| compound | system | theory | remark | result |
|---|---|---|---|---|
| solution-phase ionization [Si(C2H4NO2)(OH)4]⁻ + H2O ⇄ [Si(C2H4NO2)(OH)5]²⁻ + H⁺ (solvent: water) | ligand, in any protonation state: glycinate | PBE0-D3(BJ)/SMD//B3LYP-D4 with no outer waters and a literature proton hydration energy | the same calculation in ωB97M-V/SMD missed its lab check; the method's mean absolute error on like measurements is 4.1 log units | pKa at 25 °C 26.0 |
| chlorine substituting for oxygen in amorphous indium zinc oxide with In:Zn = 1:3 | site: O, original neighbors: In 2.08 Å, In 2.11 Å, Zn 2.15 Å, In 2.35 Å | HISS | a learned potential made the glass; not checked against measurements; one site in one model | reaction energy of filling the O vacancy (negative if favourable) (from ½Cl2, charge 0 when empty and +1 when filled, Fermi level at the conduction band minimum) -1.30 eV; reaction energy of filling the O vacancy (negative if favourable) (from ½Cl2, charge +2 when empty and +1 when filled, Fermi level at the conduction band minimum) -1.40 eV |
| clean Si(001)-(2×1) surface | reaction PH3(g) → PH2* + H* (dissociative adsorption) at facing atoms of two dimer rows (bare Si and bare Si), lateral cell area of 2.36 nm² | r²SCAN+rVV10 | - | P-Si distance at the transition state (a bond that the reaction forms) 2.30 Å; H-Si distance at the transition state (a bond that the reaction forms) 1.83 Å; P-H distance at the transition state (a bond that the reaction breaks) 1.76 Å; lower bound on the transition state's imaginary frequency 868 cm-1 |
| β-Si3N4 | O_{N}-O_{i} associate, ground-state configuration in each charge state | DFT-r2SCAN | its two charges lie on unlike sites or axes; not checked against measurements | transition level above valence band (-1/-3) 4.96 eV; pressure coefficient of the transition level's height above the valence band (-1/-3) 12 meV/GPa; pressure coefficient of the transition level's depth below the conduction band (-1/-3) 3 meV/GPa |